Simulation summary

We ran r²SCAN+rVV10 on Nb2O3Br4 [C2] and found that its energy of formation is -1.9 eV/atom.
We ran HSE06+D3 on RbCa2InCl6 [P21/m] and found that its energy of formation is -2.3 eV/atom.
When Y2IClO6 [P1] (element: I) is calculated with a learned potential, harmonic, on a structure that the potential relaxed and DFT didn't, the lowest optical phonon at Γ (negative if imaginary) by a learned potential is 12 cm⁻¹, the highest phonon at Γ without the LO shift by a learned potential is 814 cm⁻¹, the lowest phonon among the waves that double the cell (negative if imaginary) by a learned potential is 23 cm⁻¹, the most imaginary phonon (negative, or 0 if there is none) by a learned potential is 0 cm⁻¹, the top of the phonon spectrum by a learned potential is 849 cm⁻¹ and the mean phonon frequency by a learned potential is 362 cm⁻¹.
When lanthanum diselenide [P21/c] is calculated with DFT (r2SCAN), the energy of formation is -2.0 eV/atom.
When RbVCl6 [R-3] is calculated with r²SCAN+rVV10 (remark: without LO-TO splitting), the top optical phonon is 351 cm-1.
We ran hybrid DFT (HSE06) on NaLiAl2Te4 [I-4] and found that its calculated band gap is 3.2 eV.
When mercuric iodide [I-42d] is calculated with HSE06+D3, the calculated band gap is 2.4 eV. As measured, HgI2 (red tetragonal, P42/nmc) has a band gap of 2.1 eV (300 K).
We ran DFT (r2SCAN) on Nb3O7F [Cmm2] and found that its density is 4.29 g/cm³, its energy above competing phases is 54 meV/atom and its cohesive energy is 6.55 eV/atom. Experiment gives Nb3O7F (orthorhombic, Cmmm) a density of 4.37 g/cm³ (calculated from X-ray cell).
We ran r²SCAN+D4 on titanium nitride iodide [P42/nmc] and found that its calculated least direct gap is 0.50 eV.
We ran r²SCAN, of the electrons alone on BST50 [R3m] and found that its refractive index is 2.319 and its birefringence is 0.071. In the lab, Ba0.5Sr0.5TiO3 (alloy, Pm-3m) shows a refractive index of 1.97 (film, at 800 nm).
We ran DFT (r2SCAN) on Zr2PTe2 [R-3m] and found that its share of sunlight that a flat surface absorbs is 58 %, its plasmonic quality −ε1/ε2 at 633 nm is 0.00, its reflectance at 633 nm is 37 %, its transmittance of daylight through a film 10 nm thick is 31 %, its contrast of the reflectance between polarisations at 633 nm is 15 points and its ratio of the second-greatest to the greatest of the three principal plasma energies is 1.
When Li9B18P [Amm2] is calculated with DFT (r2SCAN), the net moment is 0.0 μB/atom.
We ran r²SCAN+rVV10 on NaPH2Se4 [Fdd2] and found that its calculated band gap is 1.7 eV.
When Na2MgIn4 [I4/mmm] is calculated with DFT (r2SCAN), the volume is 25 Å³/atom.
When Bi2Si2O7 [C2/m] is calculated with a calculation of effective masses (r²SCAN on HSE06's structure, without spin-orbit coupling), the hole mass in the lightest direction is 0.70 mₑ, the hole mass in the heaviest direction is 2.07 mₑ, the holes' distance to the next band at their edge is 1.31 eV, the electrons' least distance to the next band, among the states near their edge is 1.82 eV and the holes' least distance to the next band, among the states near their edge is 1.02 eV.
When Be3Pt2Se5 [I-4m2] (temperature: 300) is calculated with Boltzmann equation in PET-MAD, on a structure that the potential relaxed and DFT didn't, the share of the lattice thermal conductivity that is tunnelling between modes at 300 K by the Boltzmann equation in a learned potential is 0.0 %, the share of the heat-carrying phonons' scattering that is by four-phonon collisions at 300 K by the Boltzmann equation in a learned potential is 10 % and the free path beyond which half of the heat is carried at 300 K by the Boltzmann equation in a learned potential is 80.6 nm.